Simulation summary

LDA gives InGaAl2P4 in Pm a unit-cell parameter a of 6.418 Å, a b-axis length of 3.896 Å, a cell length c of 6.749 Å, a mass density of 3.566 g/cm³, an average nearest-neighbour interatomic distance of 2.365 Å and an angle between the a and c axes of the conventional cell of 90.11 deg.
PET-OMat-S (machine-learned potential) predicts that rhombohedral Y3Sc3AlN7 (yttrium scandium aluminum nitride) in R3m has a B0 of 174 GPa.
r2SCAN predicts that trigonal TaCrAlC (tantalum chromium aluminum carbide) in P-3m1 (at a pressure of 5 GPa) has a volume change of -2.299 %.
revPBE predicts that rhombohedral TiTaC2 (titanium tantalum carbide) in R-3m (lattice fixed to that of ZrTaC2) has a calculated energy gap of 0.00 eV.